Simulation summary

cubic SnTiO3, started as Pmmm
functional: GGA-PBEsol
average volume per atom: 11.9 Å^3/atom

Se (space group C2/m, #12), at 6 GPa
functional: rev-vdW-DF2
remark: doubtful
nearest-neighbor distance averaged over all atoms: 2.303 Å
Se-site bond distance averaged over the first neighbor shell: 2.303 Å

Ni1 Rh1 Ti5 V1 (space group Pmm2, #25)
functional: PET-OMat-S (machine-learned potential)
lowest Γ-point phonon frequency excluding acoustic modes (imaginary reported as negative): 146.9 1/cm

Ir2 Ta1 (space group Fd-3m, #227)
functional: MACE-MPA-0 (machine-learned potential)
average volume per atom: 16.0 Å^3/atom